formula & space group & system & experiment & theory & remark & result \\
\hline
ZnGa14GeN16 & P-4m2 & - & - & r2SCANh & - & enthalpy of formation -0.61 eV/atom \\
tetragonal Cu15Sb4BSe20(310) surface & I-4, No. 82 & slab: large & - & DFT-r2SCAN & - & H$_{2}$O adsorption energy using the regularized-restored SCAN (r²SCAN) functional -0.53 eV; NH$_{3}$ adsorption energy using the regularized-restored SCAN (r²SCAN) functional -1.38 eV; E$_{ads}$(H$_{2}$O) − E$_{ads}$(NH$_{3}$) (r2SCAN) 0.85 eV \\
zinc orthotellurate(11$\bar{2}$0) slab & R$\bar{3}$ & - & - & DFT-r2SCAN & - & surface formation energy 0.84 J m⁻² \\
C$_{48}$Ga$_{8}$Li$_{19}$ & P$\bar{3}$m1 & - & - & r2SCAN+rVV10 & - & mass per unit volume 2.76 g/cc; formation energy ΔE$_{cp}$ relative to the most competing phases 16 meV/atom; cohesive energy 5.77 eV/atom; DOS at E$_{F}$ 0.15 per eV per atom \\
As$_{2}$CdMgSr$_{2}$Te & R3m & - & - & G0W0 with spin-orbit coupling & - & theoretical E$_{gap}$ 1.65 eV \\
CdIn2SnP4 & I-42m & - & - & r2SCAN+rVV10 & - & mass per unit volume 4.79 g/cc; formation energy ΔE$_{cp}$ relative to the most competing phases 0 meV/atom; cohesive energy 3.29 eV/atom \\
Ga$_{10}$O$_{19}$Si$_{2}$ & Cmc2$_{1}$ & - & - & DFT-r2SCAN & - & enthalpy of formation -2.18 eV/atom \\
Cs$_{2}$LiO$_{4}$P & Cmc2$_{1}$ & - & - & DFT-HSE06 & - & theoretical lowest direct bandgap 6.30 eV \\
Ag$_{5}$CuHg$_{2}$Pd$_{8}$ & P4/mmm & - & - & DFT-r2SCAN & - & mass per unit volume 11.96 g/cc; formation energy ΔE$_{cp}$ relative to the most competing phases 18 meV/atom; cohesive energy 3.37 eV/atom; DOS at E$_{F}$ 0.21 per eV per atom \\
Na$_{3}$S$_{16}$Sc$_{8}$Zr$_{3}$ & R3m & - & - & DFT-r2SCAN & - & mass per unit volume 3.40 g/cc; formation energy ΔE$_{cp}$ relative to the most competing phases 49 meV/atom; cohesive energy 5.34 eV/atom; DOS at E$_{F}$ 0.21 per eV per atom \\
defect chalcopyrite Al$_{2}$CdTe$_{4}$ & - & - & density = 5.1 g/cm³ (defect chalcopyrite, structure uncertain) & r2SCAN+rVV10 & - & mass per unit volume 4.97 g/cc; formation energy ΔE$_{cp}$ relative to the most competing phases -25 meV/atom; cohesive energy 3.24 eV/atom \\
Lu2Cu2O5 & Pna21 & (110) surface & - & r2SCAN+U+rVV10 & - & surface formation energy 1.45 J m⁻² \\
N$_{20}$Sc$_{4}$Ti$_{15}$W & P4/m & compare: mixture & - & DFT (LDA) & - & V$_{LDA}$ 9.41 Å³/atom; E$_{f}$ (LDA) -2.082 eV/atom \\
F$_{7}$HfNi & P2$_{1}$ & - & - & r2SCAN+rVV10 & the magnetic order is undecided & net magnetic moment μ 0.33 Bohr magnetons per atom \\
Al$_{5}$Cu$_{5}$GeO$_{12}$ & P2/m & - & - & r2SCAN+U+rVV10 & - & net magnetic moment μ 0.00 Bohr magnetons per atom \\
AcCaGe$_{3}$(1 5 0) slab & Cmcm & - & - & DFT-r2SCAN & - & work function 2.97 eV \\
Hf$_{7}$N$_{7}$Te$_{3}$ & P$\bar{3}$ & - & - & DFT-r2SCAN & - & net magnetic moment μ 0.00 Bohr magnetons per atom \\
Nb2Cu & Fmmm & - & - & DFT-r2SCAN & - & net magnetic moment μ 0.00 Bohr magnetons per atom \\
HfMgN$_{4}$Zr$_{2}$ & P4$_{2}$/mmc & - & - & DFT-r2SCAN & - & mass per unit volume 7.93 g/cc; formation energy ΔE$_{cp}$ relative to the most competing phases 1 meV/atom; cohesive energy 6.64 eV/atom; DOS at E$_{F}$ 0.16 per eV per atom \\
Na$_{3}$OSb & Pnnm & - & - & r2SCAN+rVV10 & - & enthalpy of formation -1.05 eV/atom \\
Be$_{7}$HgPo$_{6}$Te$_{2}$ & C2 & interstitial H atom & - & r2SCAN, against HSE06's band edges & - & donor level below the CBM 1.66 eV; energy of the defect's acceptor level (E$_{VBM}$ = 0) 0.43 eV; depth of the defect's deepest level from the nearer band edge 0.43 eV; defect formation energy of interstitial hydrogen in the +1 charge state for E$_{F}$ at the top of the valence band 1.44 eV \\
CaO$_{6}$Ru$_{2}$ & P$\bar{3}$1m & - & - & r2SCAN+rVV10 & - & net magnetic moment μ 0.00 Bohr magnetons per atom \\
LaZr2CN2 & P-3m1 & (0001) surface & - & DFT-r2SCAN & - & surface formation energy 1.60 J m⁻² \\
N$_{2}$NaTa & R$\bar{3}$m & - & - & DFT-r2SCAN & - & G 107 GPa; Young's modulus 258 GPa \\
F$_{36}$Na$_{11}$RbRh$_{6}$ & P3 & - & - & DFT-r2SCAN & the magnetic order is undecided & net magnetic moment μ 0.00 Bohr magnetons per atom \\
CsV4C4 & Cmmm & - & - & DFT-r2SCAN & the magnetic order is undecided & net magnetic moment μ 0.14 Bohr magnetons per atom \\
ThOTe & P4/nmm & - & - & r2SCAN+rVV10 & - & G 55 GPa; Young's modulus 135 GPa \\
InTe$_{3}$ & P$\bar{3}$m1 & - & - & r2SCAN+rVV10 & - & net magnetic moment μ 0.00 Bohr magnetons per atom \\
Cl$_{6}$LuSc & R$\bar{3}$ & - & - & DFT-r2SCAN & - & mass per unit volume 3.50 g/cc; formation energy ΔE$_{cp}$ relative to the most competing phases 42 meV/atom; cohesive energy 4.48 eV/atom \\
stannite CdCu$_{2}$SnTe$_{4}$(0 0 1) slab & - & - & - & the study of adsorption in HSE06+D4 (starting from r2SCAN+rVV10's structures) & - & ΔE$_{ads}$ of O (HSE06-D4) 1.87 eV; ΔE$_{ads}$ of S (HSE06-D4) 0.80 eV; E$_{ads}$(O) − E$_{ads}$(S) (HSE06+D4) 1.07 eV \\
LaS$_{4}$Y$_{2}$(0 0 1) slab & Cmcm & - & - & DFT-r2SCAN & - & non-dissociative H$_{2}$ adsorption energy with the r2SCAN functional -0.15 eV \\
epsilon-iron monosilicide & - & - & formation enthalpy = -18.38 kcal/mol (298 K) & DFT-r2SCAN & - & enthalpy of formation -0.27 eV/atom \\